[r2SCAN+rVV10] low-density SiO2 glass, one NH3 molecule, at the minimum-energy site of one simulation cell, centre 2.16 Å from the closest atom of the guest-free glass, closest contact N···Si = 1.90 Å (remark: not checked against measurements; the glass is a bond-switching model): gas insertion energy E_ins (w.r.t. the free gas, negative for binding) = -0.77 eV, zero-point energy correction to the solution energy = 0.16 eV
[RPBE on rescaled rev-vdW-DF2 geometries] Ge_Si defect 0.6 Å beneath the Ni-terminated (100) surface of δ-Ni2Si, axis convention b < a < c (remark: the same calculation in rev-vdW-DF2 missed its lab check on pure metals): E_segr from a like site at 3.5 Å depth to this site (negative if exothermic) = -0.54 eV
[PBEsol] zinc blende AlN with Ca on 33.3% of the cation sites and V on 16.7% of the cation sites, stress-free, one quasi-random Al24Ca16V8N48 cell (remark: not checked against measurements): energy referenced to the wurtzite polymorph = 31.7 meV per formula unit
[ωB97M-V with measured sublimation enthalpies] reaction Rh(acac)3(g) + 24 H2O(g) → Rh(s) + 15 CO2(g) + 69/2 H2(g), acac: acetylacetonate (remark: this method missed its lab check): enthalpy of reaction at 298 K = 10.97 eV
[PBEsol on r2SCAN+rVV10 geometries] O in place of N at the 180° domain wall on (21-30) in wurtzite AlN, an IDB* with a kink every 2½ cells, whose step moves those kinks, charge +1, one defect per 82 Å² of wall (remark: not checked against measurements; uncorrected for its images' field, which can attract the wall): activation energy for the domain wall to step through the defect (easier direction) = 0.781 eV, domain-wall step barrier through the defect, harder direction = 0.783 eV, overall barrier to wall passage through the defect, lower-barrier direction = 1.076 eV, highest overall energy barrier for domain-wall motion past the defect in the harder direction = 1.136 eV
[RPBE-D3//r2SCAN+rVV10] H2S adsorbed on bare Cu2O(111), coverage 0.81 per nm², intact (remark: not checked against measurements; distant slab atoms move, so it may depend on the cell's size; the surface is metastable, as it has a lower form): binding energy to the surface (negative if bound) = -1.27 eV
[r2SCAN+rVV10] clean Si(111)-2×2 with adatoms, reaction NH3(g) → NH2* + H* (dissociative adsorption; NH2 goes to the Si adatom and H to the Si rest atom) at an adatom and the nearest rest atom (bare Si and bare Si), cell area 1.54 nm² (remark: not checked against measurements): energy change on forming the product from the separated reactants = -2.12 eV
[ωB97M-V/C-PCM//B3LYP-D4] hydrolysis of Si(OSiH3)(OH)F–OSiH3 (a cluster mimicking SiO2) at the Si–O bond promoted by H3PO4(aq), 3 extra explicit H2O, [etchant] = 1 M, associative pathway (remark: this method missed its lab check; in ωB97M-V/SMD it lies below a neighboring minimum, so is no barrier from that side): free energy of the H-transfer transition state TS3 relative to the isolated reactants at 25 °C = 59.1 kJ/mol, relative Gibbs energy of TS4 (Si-O bond breaking, 25 °C, separated reactants set to zero) = 54.7 kJ/mol